Computed values

| formula | case | theory | remark | energy of the transition state relative to the neutral passivated site alone and H2O in the gas [eV] |
|---|---|---|---|---|
| a Ge dangling bond (backed by three Ge) near the interface of Al2O3 on Ge(001) | 0.7 Å into the Ge from interface 1, the upper (001) face of Ge against Al2O3, total charge 0, reaction: Ge-H + H2O → Ge-OH + H2 | HISS | one path at one site in one model; an end point may not be fully relaxed; more than one step, with one saddle converged; not checked against measurements | 1.79 |
| dangling bond on a silicon atom with two Si and one O nearest neighbors, in the vicinity of the HfO2/Si(001) interface | 0.4 Å into the Si from interface 1, the upper (001) face of Si against HfO2, total charge 0, reaction: Si-F + H2O → Si-OH + HF | hybrid DFT (HSE06) | one path at one site in one model; an end point may not be fully relaxed; more than one step, with one saddle converged; not checked against measurements | 0.87 |
| near-interface Ge dangling bond with two Si and one Ge back-bonds at SiO2 on strain-relaxed Si0.5Ge0.5(001) | 1.4 Å into the Si0.5Ge0.5 from interface 1, total charge 0, reaction: Ge-Cl + H2O → Ge-OH + HCl | RPBE | one path at one site in one model; an end point may not be fully relaxed; more than one step, with one saddle converged; not checked against measurements | 1.68 |